Calculated properties

- orthorhombic La2Ni9Ge (space group No. 65): r²SCAN ρλ along the worst axis 22.7 ×10⁻¹⁶ Ω m², spin polarization P of the electric current 2 %
- orthorhombic Mg8PdSn2 (space group No. 71): r²SCAN ρλ along the worst axis 27.6 ×10⁻¹⁶ Ω m²
- monoclinic La4Rh2Ga (space group No. 9): r²SCAN ρλ along the worst axis 42.8 ×10⁻¹⁶ Ω m²
- Hf4FeAl (space group P4/mcc): r²SCAN ρλ along the worst axis 29.2 ×10⁻¹⁶ Ω m²